Calculated properties

a-GaZnO (Ga:Zn = 1:1), non-defective cell, melt-quench realization 5 / HSE06 ΔSCF on r2SCAN geometries (remark: such values missed their lab check; a learned potential made the glass) / change in the mean core-level separation E_b(O 1s) − E_b(Ga 2p) compared with the β-Ga₂O₃ crystal -0.14 eV / shift of the mean ΔBE (O 1s − Zn 2p) from its value in crystalline ZnO -0.13 eV